Relaxed structures from a DFT study of Co on Ge's site in GeO2 (P42/mnm)

They can include metastable forms, forms that only their symmetry keeps from distorting, and reference structures, such as a clean host or a free molecule. Many lattices were held, and may come from another functional. Learned potentials proposed many of the starting structures, and made any amorphous part.

A supercell with the defect (1 Co, 47 Ge and 96 O atoms, charge -1), relaxed in r2SCAN:
144
Lattice="0 8.8233 8.6103 8.8233 0 -8.6103 0 8.8233 -8.6103" pbc="T T T"
O 7.466 7.473 -14.348
O 7.965 9.681 -12.923
O 7.473 7.475 -11.481
Ge 4.409 8.821 -11.479
Ge 8.821 8.826 -11.487
O 5.761 10.173 -11.48
O 7.474 11.886 -11.48
O 5.276 7.97 -10.05
O 3.558 9.688 -10.05
O 7.959 14.088 -10.05
O 7.967 5.27 -10.046
Ge 6.617 6.62 -10.045
O 7.967 9.68 -10.048
Ge 6.617 11.029 -10.038
O 5.268 12.379 -10.047
O 7.476 3.065 -8.611
Ge 4.397 4.427 -8.599
O 5.769 5.762 -8.613
O 3.067 7.479 -8.627
O 7.479 7.475 -8.611
Ge 0.015 8.808 -8.599
Ge 4.385 8.797 -8.609
O 5.757 10.168 -8.61
O 7.478 11.89 -8.609
O 7.963 0.86 -7.175
Ge 6.617 2.206 -7.175
O 5.272 3.552 -7.175
O 3.558 5.266 -7.175
O 7.968 5.272 -7.175
Co 2.206 6.617 -7.175
Ge 6.611 6.623 -7.175
O 0.854 7.969 -7.175
O 5.275 7.969 -7.175
O 3.557 9.686 -7.175
O 7.969 9.678 -7.175
Ge 2.211 11.023 -7.175
Ge 6.617 11.029 -7.175
O 5.266 12.381 -7.175
O 7.96 14.089 -7.175
Ge 6.624 15.436 -7.175
Ge 4.397 4.427 -5.752
Ge 0.015 8.808 -5.752
O 5.759 1.347 -5.74
O 3.061 3.054 -5.738
O 7.476 3.064 -5.74
O 1.345 5.756 -5.724
O 5.769 5.762 -5.738
O 3.067 7.479 -5.724
O 7.479 7.475 -5.74
Ge 4.385 8.797 -5.742
O 1.35 10.181 -5.738
O 5.757 10.168 -5.741
O 3.063 11.89 -5.74
O 7.478 11.89 -5.741
Ge 4.411 13.235 -5.738
O 5.756 14.583 -5.74
Ge 2.203 2.207 -4.305
Ge 6.617 2.206 -4.305
O 5.269 3.554 -4.313
O 3.56 5.263 -4.301
O 7.967 5.27 -4.305
Ge 2.206 6.618 -4.337
Ge 6.617 6.62 -4.305
O 0.851 7.972 -4.301
O 5.276 7.97 -4.3
O 3.558 9.688 -4.3
O 7.967 9.68 -4.303
Ge 2.208 11.028 -4.305
Ge 6.617 11.029 -4.313
O 0.859 12.379 -4.305
O 5.268 12.378 -4.303
O 3.555 14.091 -4.303
O 7.959 14.088 -4.301
Ge 2.206 15.441 -4.294
Ge 6.618 15.438 -4.305
O 5.268 16.788 -4.305
O 3.063 3.062 -2.87
Ge 0.003 4.414 -2.872
Ge 4.414 4.409 -2.877
O 1.35 5.762 -2.874
O 5.762 5.76 -2.87
O 3.062 7.473 -2.874
O 7.473 7.475 -2.87
Ge 4.409 8.821 -2.872
Ge 8.821 8.826 -2.863
O 1.349 10.173 -2.87
O 5.761 10.173 -2.87
O 3.063 11.885 -2.87
O 7.474 11.886 -2.87
Ge 0.003 13.238 -2.869
Ge 4.414 13.233 -2.863
O 1.35 14.585 -2.867
O 5.762 14.583 -2.87
O 3.062 16.297 -2.867
Ge 2.208 2.205 -1.435
O 0.858 3.556 -1.435
O 3.555 5.268 -1.438
Ge 2.206 6.617 -1.446
Ge 6.618 6.615 -1.435
O 0.856 7.967 -1.438
O 5.267 7.965 -1.435
O 3.553 9.679 -1.435
O 7.966 9.681 -1.427
Ge 2.203 11.03 -1.435
Ge 6.617 11.029 -1.436
O 0.853 12.371 -1.44
O 5.269 12.377 -1.427
O 3.56 14.086 -1.44
Ge 2.206 15.441 -1.403
O 0.851 16.795 -1.439
O 1.35 1.357 -0.002
O 3.063 3.067 0
Ge 0 4.412 0
Ge 4.411 4.412 -0.002
O 1.35 5.761 -0.003
O 5.756 5.76 0
O 3.062 7.474 -0.002
O 7.466 7.473 -0.002
Ge 0 8.823 -0.002
Ge 4.411 8.823 0
O 1.348 10.168 0
O 5.759 10.17 0
O 3.062 11.878 -0.002
Ge 0.026 13.261 0.002
O 1.345 14.579 -0.016
O 0.86 3.557 1.435
O 3.553 5.271 1.435
Ge 2.206 6.618 1.435
O 0.859 7.964 1.435
O 5.267 7.963 1.435
O 3.551 9.678 1.435
Ge 2.201 11.035 1.435
O 0.854 12.372 1.435
Ge 0 4.412 2.87
O 1.35 5.762 2.872
O 3.062 7.473 2.873
Ge 0 8.823 2.872
Ge 4.411 8.823 2.87
O 1.348 10.168 2.87
Ge 0.026 13.261 2.868
O 0.856 7.967 4.308
O 3.553 9.679 4.305
O 0.853 12.37 4.31
O 1.348 10.174 5.74
